Computed values

HF with O=C(O)CC(F)(F)F, 175 °C, 15000 Pa was studied in PySCF (B3LYP, small basis) (remark: the pressure is the additive's, beside 1,000 Pa of HF), where its additive-assisted fraction of the nitride etch rate equals 0.91, its saddle-point energy on oxide with the helper molecule equals 0.05 eV, its log₁₀ of the nitride etch rate (ER) in nanometers per minute equals -1.72 and its common logarithm of the selectivity for the nitride equals 3.64.
Within B3LYP-D3(BJ) saddle energies with OrbMol vibrations in Eyring rates, HF + CF₃COOH (T = 180 °C, p = 3000 Pa) (remark: the pressure is the additive's, beside 1,000 Pa of HF) is found to have an additive-assisted fraction of the nitride etch rate of 0.99 and a common logarithm of the selectivity for the nitride of 6.24.
HF in the presence of O=C(O)C(F)Cl at 10000 Pa and 260 °C was studied in our DFT code (PBE-D3) (remark: the pressure is the additive's, beside 1,000 Pa of HF), where its additive-assisted fraction of the nitride etch rate equals 0.74, its saddle-point energy on oxide with the helper molecule equals -0.01 eV, its log₁₀ of the nitride etch rate (ER) in nanometers per minute equals 0.10 and its common logarithm of the selectivity for the nitride equals 3.40.
HF in the presence of CC(F)(F)C(=O)O at a temperature of 145 °C and a pressure of 3000 Pa was studied in B3LYP-D3(BJ) saddle energies with OrbMol vibrations in Eyring rates (remark: the pressure is the additive's, beside 1,000 Pa of HF), where its additive-assisted fraction of the nitride etch rate equals 0.98, its log₁₀ of the nitride etch rate (ER) in nanometers per minute equals -1.21 and its common logarithm of the selectivity for the nitride equals 7.10.
Within B3LYP-D3(BJ) saddle energies with OrbMol vibrations in Eyring rates, HF in the presence of O=C(O)CCl at 20000 Pa and 170 °C (remark: the pressure is the additive's, beside 1,000 Pa of HF) is found to have an additive-assisted fraction of the nitride etch rate of 0.99, a log₁₀ of the nitride etch rate (ER) in nanometers per minute of -0.90 and a common logarithm of the selectivity for the nitride of 6.31.
HF in the presence of O=C(O)C(F)F at 15000 Pa and 270 °C was studied in B3LYP-D3(BJ) saddle energies with OrbMol vibrations in Eyring rates (remark: the pressure is the additive's, beside 1,000 Pa of HF), where its additive-assisted fraction of the nitride etch rate equals 0.93, its log₁₀ of the nitride etch rate (ER) in nanometers per minute equals -1.55 and its common logarithm of the selectivity for the nitride equals 3.73.
Within B3LYP-D3(BJ) saddle energies with OrbMol vibrations in Eyring rates, HF in the presence of O=C(O)C(Cl)(Cl)Cl at 20000 Pa and 235 °C (remark: the pressure is the additive's, beside 1,000 Pa of HF) is found to have an additive-assisted fraction of the nitride etch rate of 0.98, a log₁₀ of the nitride etch rate (ER) in nanometers per minute of -1.20 and a common logarithm of the selectivity for the nitride of 4.80.